Relaxed structures from a DFT study of B on Si's site at the Si core of the Frank partial of vacancy type in SiC (P63mc)

They can include metastable forms and reference structures, such as a clean host or a free molecule. Learned potentials proposed many of the starting structures, and made any amorphous part.

The defect in the dipole's cell (BC360Si359, charge -1), relaxed in r2SCAN:
720
Lattice="15.9459 -19.0004 0.0069 16.0182 19.0004 0.1043 0 0 12.3107" pbc="T T T"
Si 15.954 -10.919 0.031
Si 21.252 -10.878 0.048
Si 14.226 -8.37 0.048
C 15.993 -9.033 0.127
C 21.23 -8.994 0.059
Si 19.426 -8.438 0.076
C 14.198 -6.489 0.053
C 19.478 -6.548 0.071
Si 16 -5.972 0.097
Si 21.225 -5.872 0.076
C 16.035 -4.079 0.112
C 21.252 -4.002 0.095
C 10.711 -3.707 0.068
Si 17.793 -3.451 0.115
Si 12.553 -3.34 0.105
C 8.989 2.863 0.12
Si 21.25 3.989 0.148
C 10.687 5.602 0.117
Si 7.111 5.749 0.067
C 16.01 5.928 0.124
C 21.276 5.851 0.107
Si 12.456 6.372 0.12
Si 17.77 6.57 0.116
C 7.12 7.655 0.065
C 12.466 8.251 0.097
C 17.768 8.463 0.091
Si 10.655 8.679 0.087
Si 15.99 9.077 0.091
C 10.659 10.561 0.065
C 17.874 -1.571 0.152
C 12.693 -1.513 0.188
Si 10.983 -0.873 0.236
Si 16.135 -0.943 0.163
Si 21.357 -0.919 0.152
C 16.127 0.926 0.195
Si 14.392 1.545 0.209
Si 19.54 1.547 0.224
C 14.295 3.407 0.164
C 19.494 3.42 0.157
Si 10.734 3.743 0.155
Si 16.033 4.053 0.154
C 11.044 0.917 0.295
C 21.277 0.913 0.306
Si 9.224 1.023 0.398
Si 6.354 0.234 1.223
C 4.491 -0.355 1.344
C 25.258 0.461 1.345
C 7.999 -3.316 1.406
C 2.627 -2.9 1.443
Si 4.457 -2.303 1.417
Si 0.787 0.329 1.423
C 16.781 -16.75 1.468
C 18.614 -14.198 1.519
C 13.233 -14.034 1.5
Si 15.034 -13.474 1.512
Si 20.395 -13.503 1.547
C 15.043 -11.565 1.542
C 9.731 -11.096 1.518
Si 13.293 -10.815 1.536
C 7.947 -8.385 1.501
Si 11.527 -8.147 1.538
C 6.166 -5.673 1.476
Si 7.973 -5.223 1.461
Si 24.227 -1.105 1.538
C 30.891 -0.304 1.536
Si 27.185 0.535 1.478
C 6.347 2.288 1.479
Si 2.662 2.885 1.468
C 20.384 -11.573 1.574
Si 18.579 -10.946 1.562
C 18.483 -9.053 1.582
C 13.268 -8.929 1.555
C 23.916 -8.748 1.601
B 16.832 -8.456 1.583
Si 22.102 -8.309 1.596
C 16.844 -6.681 1.604
C 22.114 -6.439 1.61
C 11.522 -6.264 1.556
Si 18.577 -5.978 1.614
Si 13.348 -5.837 1.592
Si 23.858 -5.714 1.6
C 18.641 -4.083 1.643
C 13.399 -3.984 1.639
C 23.843 -3.892 1.597
Si 20.387 -3.417 1.642
Si 9.82 -3.012 1.61
Si 25.495 -2.979 1.592
C 29.108 -2.933 1.566
C 27.365 2.523 1.562
Si 29.188 3.033 1.574
Si 8.037 3.309 1.632
Si 23.878 3.801 1.578
C 8.026 5.218 1.618
C 23.933 5.648 1.589
Si 25.756 6.007 1.601
Si 9.773 6.096 1.647
Si 20.416 6.508 1.644
C 9.793 7.98 1.628
Si 7.974 8.374 1.605
C 15.122 8.421 1.635
C 20.418 8.391 1.621
Si 23.997 8.726 1.608
Si 13.327 8.939 1.631
Si 18.655 9.077 1.625
C 13.317 10.84 1.608
C 18.641 10.976 1.606
Si 11.506 11.296 1.602
Si 22.206 11.417 1.602
Si 16.857 11.633 1.604
C 11.494 13.212 1.589
C 16.84 13.556 1.582
Si 13.214 14.088 1.58
Si 18.638 14.175 1.575
Si 14.97 16.757 1.553
Si 15.189 -3.431 1.651
C 15.279 -1.56 1.699
C 20.49 -1.55 1.684
Si 13.554 -0.921 1.725
Si 18.731 -0.945 1.695
Si 16.96 1.557 1.733
C 11.68 3.319 1.706
C 16.897 3.436 1.697
C 22.094 3.358 1.691
Si 13.411 3.987 1.697
Si 18.642 4.053 1.692
C 13.371 5.839 1.663
C 18.641 5.93 1.659
Si 15.125 6.534 1.659
C 9.951 -1.18 1.804
C 13.57 0.923 1.758
C 18.698 0.924 1.753
Si 11.831 1.503 1.808
Si 22.168 1.512 1.884
C 8.765 -0.069 2.046
C 7.282 -0.557 2.61
Si 24.479 1.276 2.831
Si 7.182 -2.509 2.9
Si 3.565 0.31 2.916
C 14.04 -16.688 3.003
Si 15.873 -16.089 3.012
C 15.913 -14.169 3.045
Si 12.384 -13.29 3.043
C 15.996 -9.031 3.011
Si 8.854 -7.848 3.039
C 8.835 -5.948 3.018
Si 5.314 -4.946 3.007
C 5.345 -3.002 2.967
C 1.716 -0.323 2.953
C 28.058 -0.268 3.039
C 3.584 2.24 2.998
Si 5.401 2.914 3.025
Si 17.71 -13.542 3.059
C 17.715 -11.633 3.092
C 12.384 -11.38 3.069
Si 15.955 -10.919 3.065
Si 21.252 -10.879 3.118
Si 10.642 -10.566 3.059
C 21.23 -8.994 3.123
C 10.604 -8.675 3.069
Si 14.226 -8.369 3.076
Si 19.427 -8.438 3.1
Si 24.791 -8.043 3.139
C 14.198 -6.489 3.125
C 24.797 -6.171 3.138
Si 15.999 -5.97 3.118
Si 10.667 -5.573 3.094
Si 26.517 -5.271 3.134
C 10.711 -3.707 3.145
Si 22.987 -3.32 3.135
C 26.492 -3.339 3.128
Si 28.155 -2.333 3.099
C 23.155 -1.422 3.109
Si 29.959 0.361 3.072
C 24.699 3.094 3.095
Si 26.544 3.329 3.111
C 5.378 4.876 3.077
C 26.602 5.25 3.135
Si 7.111 5.749 3.143
Si 23.076 6.331 3.139
C 7.12 7.655 3.142
C 23.077 8.206 3.146
C 10.659 10.561 3.143
C 21.305 10.848 3.143
C 15.973 10.981 3.147
Si 14.172 11.551 3.142
Si 19.539 11.587 3.141
C 14.146 13.493 3.122
C 19.528 13.508 3.119
Si 15.927 14.189 3.117
C 15.901 16.118 3.095
Si 17.726 16.753 3.083
C 19.478 -6.548 3.151
Si 21.225 -5.872 3.151
C 16.035 -4.078 3.178
C 21.252 -4.003 3.172
Si 17.793 -3.451 3.184
Si 12.553 -3.34 3.181
C 17.874 -1.571 3.228
Si 16.135 -0.943 3.239
Si 21.357 -0.918 3.228
C 8.989 2.863 3.197
C 14.295 3.407 3.241
C 19.494 3.42 3.235
Si 10.733 3.743 3.232
Si 21.25 3.989 3.225
Si 16.033 4.053 3.232
C 10.687 5.602 3.194
C 16.01 5.928 3.202
C 21.276 5.851 3.185
Si 12.456 6.372 3.197
Si 17.77 6.57 3.194
C 12.466 8.251 3.175
C 17.768 8.463 3.169
Si 10.655 8.679 3.164
Si 21.323 8.957 3.156
Si 15.99 9.077 3.169
C 12.693 -1.513 3.265
Si 10.983 -0.873 3.314
C 16.127 0.926 3.272
Si 14.392 1.546 3.286
Si 19.54 1.547 3.301
C 11.044 0.917 3.372
C 21.277 0.914 3.383
Si 9.224 1.023 3.476
Si 6.354 0.234 4.3
C 4.491 -0.355 4.421
C 25.258 0.461 4.423
C 16.781 -16.75 4.545
Si 7.973 -5.223 4.539
C 7.999 -3.316 4.483
C 2.627 -2.9 4.521
Si 4.457 -2.304 4.494
Si 0.787 0.329 4.501
Si 2.662 2.884 4.545
C 18.615 -14.197 4.596
C 13.236 -14.031 4.576
Si 15.036 -13.47 4.583
Si 20.402 -13.513 4.624
C 15.05 -11.552 4.608
C 9.732 -11.096 4.595
Si 18.602 -10.99 4.634
Si 13.296 -10.813 4.608
C 13.285 -8.925 4.619
Si 16.829 -8.459 4.607
C 7.948 -8.385 4.578
Si 11.531 -8.147 4.609
C 11.523 -6.264 4.633
C 6.166 -5.673 4.553
C 29.108 -2.933 4.643
Si 24.227 -1.105 4.615
C 30.891 -0.304 4.613
Si 27.185 0.535 4.555
C 6.347 2.288 4.556
C 27.366 2.525 4.639
Si 14.97 16.757 4.631
C 20.398 -11.587 4.651
C 18.597 -9.097 4.659
C 23.916 -8.749 4.676
Si 22.102 -8.308 4.667
C 16.846 -6.569 4.681
C 22.115 -6.439 4.687
Si 18.607 -5.943 4.688
Si 13.349 -5.837 4.663
Si 23.86 -5.714 4.677
C 18.647 -4.066 4.721
C 13.4 -3.985 4.715
C 23.843 -3.892 4.675
Si 15.189 -3.432 4.721
Si 20.394 -3.409 4.719
Si 9.82 -3.012 4.687
Si 25.495 -2.979 4.669
Si 29.189 3.034 4.651
Si 8.037 3.308 4.709
Si 23.879 3.802 4.655
C 8.026 5.218 4.695
C 23.933 5.648 4.666
C 13.371 5.839 4.741
C 18.641 5.93 4.736
Si 25.756 6.007 4.678
Si 9.773 6.096 4.724
Si 15.125 6.534 4.736
Si 20.416 6.508 4.721
C 9.793 7.98 4.706
Si 7.975 8.374 4.682
C 15.122 8.421 4.712
C 20.418 8.391 4.699
Si 23.997 8.726 4.686
Si 13.327 8.939 4.709
Si 18.655 9.077 4.703
C 13.317 10.84 4.685
C 18.641 10.976 4.684
Si 11.506 11.296 4.679
Si 22.206 11.417 4.679
Si 16.857 11.633 4.681
C 11.494 13.212 4.666
C 16.84 13.556 4.66
Si 13.214 14.087 4.658
Si 18.638 14.175 4.653
C 15.28 -1.561 4.775
C 20.492 -1.546 4.762
Si 13.554 -0.921 4.802
Si 18.731 -0.943 4.771
C 13.57 0.923 4.835
C 18.698 0.925 4.83
Si 16.96 1.557 4.81
C 11.68 3.319 4.783
C 16.897 3.436 4.774
C 22.094 3.359 4.768
Si 13.411 3.987 4.775
Si 18.642 4.053 4.769
C 9.951 -1.18 4.882
Si 11.831 1.503 4.886
Si 22.168 1.513 4.961
C 8.766 -0.069 5.123
C 7.282 -0.557 5.688
Si 24.479 1.276 5.909
C 5.346 -3.002 6.044
Si 7.182 -2.509 5.977
C 1.716 -0.322 6.03
Si 3.565 0.309 5.994
C 14.04 -16.688 6.081
Si 15.872 -16.089 6.089
C 15.912 -14.166 6.122
Si 17.712 -13.549 6.138
Si 12.385 -13.29 6.12
C 12.388 -11.378 6.145
Si 10.644 -10.565 6.136
C 10.609 -8.675 6.145
Si 8.856 -7.848 6.116
C 8.835 -5.948 6.096
Si 5.314 -4.946 6.084
C 28.058 -0.268 6.117
Si 29.959 0.36 6.149
C 3.584 2.239 6.076
Si 5.402 2.911 6.104
C 17.717 -11.635 6.17
Si 15.943 -10.959 6.158
Si 21.259 -10.884 6.198
C 15.941 -9.069 6.172
C 21.248 -8.997 6.207
Si 14.187 -8.366 6.172
Si 19.465 -8.436 6.199
Si 24.791 -8.044 6.216
C 14.198 -6.488 6.205
C 19.48 -6.547 6.227
C 24.797 -6.171 6.215
Si 15.987 -5.937 6.219
Si 21.232 -5.869 6.229
Si 10.667 -5.573 6.171
Si 26.517 -5.27 6.212
C 21.253 -4.001 6.25
C 10.712 -3.708 6.223
Si 22.989 -3.319 6.213
C 26.492 -3.339 6.205
Si 28.156 -2.333 6.177
C 23.156 -1.421 6.187
C 24.699 3.095 6.173
Si 26.545 3.329 6.189
C 5.381 4.872 6.157
C 26.603 5.251 6.213
Si 7.114 5.747 6.221
Si 23.076 6.331 6.217
C 7.124 7.653 6.22
C 23.078 8.206 6.223
C 17.768 8.463 6.246
Si 10.655 8.679 6.242
Si 21.323 8.957 6.234
Si 15.99 9.077 6.246
C 10.659 10.561 6.22
C 21.306 10.848 6.221
C 15.973 10.981 6.224
Si 14.172 11.551 6.22
Si 19.54 11.587 6.219
C 14.146 13.493 6.2
C 19.529 13.508 6.197
Si 15.927 14.189 6.195
C 15.901 16.118 6.173
Si 17.726 16.753 6.161
C 16.032 -4.063 6.26
Si 17.795 -3.443 6.265
Si 12.554 -3.34 6.258
C 17.875 -1.567 6.306
C 12.694 -1.513 6.343
Si 16.134 -0.942 6.316
Si 21.358 -0.916 6.306
C 16.127 0.926 6.35
C 8.989 2.863 6.275
C 14.295 3.407 6.319
C 19.494 3.42 6.313
Si 10.733 3.743 6.31
Si 21.25 3.989 6.303
Si 16.033 4.053 6.309
C 10.687 5.602 6.271
C 16.01 5.928 6.279
C 21.277 5.851 6.262
Si 12.456 6.372 6.275
Si 17.77 6.569 6.271
C 12.466 8.251 6.252
Si 10.983 -0.873 6.392
Si 14.391 1.546 6.364
Si 19.54 1.548 6.379
C 11.045 0.917 6.45
C 21.278 0.915 6.461
Si 9.224 1.023 6.553
Si 6.355 0.234 7.378
C 4.491 -0.355 7.499
C 25.258 0.461 7.5
C 16.78 -16.748 7.623
C 6.167 -5.673 7.631
Si 7.974 -5.223 7.617
C 8 -3.316 7.561
C 2.627 -2.9 7.598
Si 4.457 -2.304 7.572
Si 0.787 0.329 7.579
Si 27.185 0.535 7.633
C 6.348 2.286 7.634
Si 2.662 2.883 7.624
C 18.616 -14.198 7.674
C 13.233 -14.033 7.655
Si 15.033 -13.479 7.667
Si 20.403 -13.515 7.703
C 15.045 -11.563 7.697
C 20.4 -11.588 7.729
C 9.734 -11.095 7.673
Si 18.604 -10.993 7.717
Si 13.291 -10.816 7.691
C 18.598 -9.096 7.736
C 13.273 -8.926 7.71
Si 16.829 -8.457 7.732
C 7.95 -8.385 7.656
Si 11.523 -8.146 7.693
C 11.523 -6.264 7.712
Si 13.346 -5.835 7.747
Si 25.495 -2.978 7.747
C 29.108 -2.933 7.721
Si 24.228 -1.104 7.693
C 30.891 -0.304 7.691
C 27.366 2.524 7.717
Si 29.188 3.033 7.729
Si 23.879 3.802 7.733
C 23.934 5.649 7.744
C 11.494 13.212 7.744
C 16.84 13.556 7.738
Si 13.214 14.088 7.736
Si 18.638 14.175 7.731
Si 14.97 16.757 7.709
C 23.921 -8.749 7.756
Si 22.112 -8.308 7.751
C 16.844 -6.568 7.76
C 22.116 -6.439 7.766
Si 18.609 -5.941 7.77
Si 23.861 -5.713 7.756
C 18.647 -4.065 7.798
C 13.4 -3.984 7.794
C 23.843 -3.892 7.753
Si 15.186 -3.424 7.806
Si 20.395 -3.408 7.797
Si 9.821 -3.012 7.765
C 20.492 -1.545 7.839
Si 18.732 -0.941 7.85
Si 8.037 3.307 7.787
C 22.094 3.359 7.846
Si 18.642 4.053 7.847
C 8.027 5.217 7.774
C 13.371 5.839 7.819
C 18.641 5.93 7.814
Si 25.757 6.008 7.756
Si 9.774 6.095 7.802
Si 15.125 6.534 7.814
Si 20.416 6.508 7.799
C 9.794 7.979 7.784
Si 7.977 8.373 7.761
C 15.122 8.421 7.79
C 20.418 8.391 7.777
Si 23.999 8.726 7.763
Si 13.326 8.939 7.787
Si 18.655 9.077 7.781
C 13.316 10.84 7.763
C 18.641 10.976 7.761
Si 11.505 11.296 7.757
Si 22.207 11.416 7.757
Si 16.857 11.633 7.759
C 15.279 -1.557 7.854
Si 13.553 -0.92 7.88
C 13.57 0.924 7.913
C 18.698 0.925 7.908
Si 16.96 1.557 7.888
C 11.68 3.319 7.861
C 16.897 3.436 7.852
Si 13.41 3.987 7.853
C 9.952 -1.18 7.96
Si 11.83 1.504 7.964
Si 22.169 1.513 8.039
C 8.766 -0.069 8.201
C 7.282 -0.558 8.766
Si 24.479 1.276 8.987
C 5.346 -3.002 9.122
Si 7.182 -2.509 9.055
C 1.716 -0.322 9.108
Si 3.565 0.309 9.072
C 14.04 -16.688 9.159
Si 15.872 -16.089 9.169
C 15.912 -14.166 9.203
Si 17.711 -13.549 9.218
Si 12.385 -13.29 9.2
C 17.717 -11.635 9.249
C 12.387 -11.378 9.227
Si 15.943 -10.96 9.248
Si 10.643 -10.565 9.216
C 10.609 -8.675 9.228
Si 8.855 -7.848 9.196
C 8.835 -5.948 9.174
Si 5.314 -4.946 9.162
C 28.058 -0.268 9.194
Si 29.959 0.361 9.227
C 3.584 2.239 9.154
Si 5.402 2.911 9.182
C 5.381 4.872 9.235
Si 17.726 16.753 9.239
Si 21.259 -10.884 9.278
C 15.941 -9.069 9.277
C 21.248 -8.997 9.285
Si 14.187 -8.367 9.263
Si 19.465 -8.436 9.287
Si 24.79 -8.043 9.298
C 14.198 -6.488 9.284
C 19.48 -6.547 9.305
C 24.797 -6.171 9.294
Si 15.987 -5.937 9.307
Si 21.231 -5.869 9.309
Si 10.667 -5.573 9.252
Si 26.517 -5.271 9.29
C 16.032 -4.063 9.339
C 21.253 -4.001 9.328
C 10.712 -3.708 9.301
Si 17.795 -3.443 9.345
Si 12.554 -3.34 9.339
Si 22.989 -3.319 9.291
C 26.492 -3.339 9.283
Si 28.156 -2.333 9.255
C 23.156 -1.421 9.265
C 24.699 3.095 9.25
Si 26.545 3.329 9.267
C 26.603 5.251 9.291
C 10.687 5.602 9.35
Si 7.114 5.747 9.3
C 21.277 5.851 9.34
Si 23.076 6.331 9.295
Si 17.77 6.57 9.349
C 7.124 7.653 9.298
C 23.078 8.206 9.301
C 12.466 8.251 9.33
C 17.768 8.463 9.324
Si 10.655 8.679 9.32
Si 21.323 8.957 9.311
Si 15.99 9.077 9.324
C 10.658 10.561 9.299
C 21.306 10.848 9.298
C 15.973 10.981 9.302
Si 14.172 11.551 9.298
Si 19.54 11.587 9.296
C 14.146 13.493 9.278
C 19.529 13.508 9.274
Si 15.927 14.189 9.273
C 15.901 16.118 9.25
C 17.875 -1.567 9.384
C 12.694 -1.513 9.421
Si 16.134 -0.942 9.397
Si 21.358 -0.916 9.384
C 16.127 0.926 9.428
Si 14.391 1.546 9.442
C 8.989 2.863 9.353
C 14.295 3.407 9.397
C 19.494 3.42 9.39
Si 10.733 3.743 9.388
Si 21.25 3.989 9.381
Si 16.033 4.053 9.387
C 16.01 5.928 9.357
Si 12.456 6.372 9.353
Si 10.983 -0.873 9.47
C 11.045 0.917 9.528
C 21.278 0.915 9.539
Si 19.54 1.548 9.457
Si 9.224 1.023 9.631
Si 6.354 0.234 10.456
C 8 -3.316 10.639
Si 4.457 -2.304 10.65
C 4.491 -0.355 10.577
C 25.258 0.461 10.578
C 16.781 -16.75 10.701
C 13.235 -14.031 10.733
C 7.948 -8.385 10.734
C 6.166 -5.673 10.709
Si 7.973 -5.223 10.695
C 2.627 -2.9 10.676
Si 0.787 0.329 10.657
Si 27.185 0.535 10.711
C 6.347 2.288 10.713
Si 2.662 2.884 10.702
C 18.615 -14.197 10.753
Si 15.036 -13.471 10.752
Si 20.402 -13.513 10.781
C 15.049 -11.553 10.787
C 20.398 -11.587 10.807
C 9.732 -11.096 10.751
Si 18.602 -10.99 10.8
Si 13.295 -10.813 10.774
C 18.597 -9.097 10.815
C 13.283 -8.926 10.8
C 23.915 -8.749 10.836
Si 22.101 -8.308 10.836
Si 11.53 -8.147 10.777
C 16.846 -6.569 10.839
C 22.115 -6.439 10.845
C 11.523 -6.264 10.79
Si 13.349 -5.838 10.831
Si 23.86 -5.714 10.834
C 23.843 -3.892 10.831
Si 9.82 -3.012 10.843
Si 25.495 -2.979 10.825
C 29.108 -2.933 10.799
Si 24.227 -1.105 10.772
C 30.891 -0.304 10.769
C 27.366 2.524 10.795
Si 29.189 3.034 10.808
Si 23.879 3.802 10.811
C 23.933 5.648 10.822
Si 25.756 6.007 10.834
Si 7.975 8.374 10.84
Si 23.997 8.726 10.841
C 13.317 10.84 10.841
C 18.641 10.976 10.839
Si 11.506 11.296 10.835
Si 22.206 11.416 10.835
Si 16.857 11.633 10.836
C 11.494 13.212 10.822
C 16.84 13.556 10.815
Si 13.214 14.087 10.813
Si 18.638 14.175 10.808
Si 14.97 16.757 10.786
Si 16.828 -8.459 10.858
Si 18.607 -5.943 10.851
C 18.647 -4.066 10.876
C 13.4 -3.985 10.873
Si 15.189 -3.433 10.891
Si 20.394 -3.409 10.876
C 15.28 -1.562 10.934
C 20.492 -1.546 10.917
Si 18.731 -0.943 10.929
Si 8.037 3.308 10.866
C 11.68 3.319 10.939
C 16.897 3.436 10.93
C 22.094 3.359 10.924
Si 13.411 3.987 10.931
Si 18.642 4.053 10.925
C 8.026 5.218 10.852
C 13.371 5.839 10.897
C 18.641 5.93 10.892
Si 9.773 6.096 10.88
Si 15.125 6.534 10.892
Si 20.416 6.508 10.877
C 9.793 7.98 10.862
C 15.122 8.421 10.868
C 20.418 8.391 10.854
Si 13.327 8.939 10.864
Si 18.655 9.077 10.858
C 9.951 -1.18 11.037
Si 13.554 -0.922 10.959
C 13.57 0.923 10.991
C 18.698 0.924 10.986
Si 11.831 1.503 11.042
Si 16.96 1.557 10.966
Si 22.168 1.512 11.118
C 8.765 -0.069 11.279
C 7.282 -0.557 11.843
Si 7.182 -2.509 12.133
Si 3.565 0.31 12.149
Si 24.479 1.276 12.065
C 14.04 -16.688 12.237
Si 15.873 -16.089 12.246
Si 5.314 -4.946 12.24
C 5.345 -3.002 12.2
C 1.716 -0.323 12.186
C 3.584 2.24 12.232
C 15.913 -14.169 12.28
Si 17.71 -13.542 12.297
Si 12.384 -13.29 12.277
C 17.715 -11.633 12.328
C 12.384 -11.381 12.304
Si 10.642 -10.566 12.293
C 10.604 -8.675 12.304
Si 8.854 -7.848 12.273
C 8.835 -5.948 12.251
Si 10.667 -5.573 12.329
Si 28.155 -2.333 12.333
C 23.155 -1.422 12.343
C 28.058 -0.268 12.272
Si 29.959 0.36 12.305
Si 5.401 2.914 12.26
C 24.698 3.094 12.328
Si 26.544 3.329 12.344
C 5.378 4.876 12.314
C 15.901 16.118 12.328
Si 17.726 16.753 12.316
Si 24.79 -8.043 12.375
C 24.797 -6.171 12.372
Si 26.517 -5.271 12.367
Si 22.987 -3.32 12.369
C 26.492 -3.339 12.361
C 26.602 5.25 12.368
Si 23.076 6.331 12.372
C 23.077 8.206 12.378
Si 21.323 8.957 12.389
C 21.305 10.848 12.376
C 15.973 10.981 12.38
Si 14.172 11.551 12.375
Si 19.539 11.587 12.374
C 14.146 13.493 12.355
C 19.528 13.508 12.352
Si 15.927 14.189 12.35
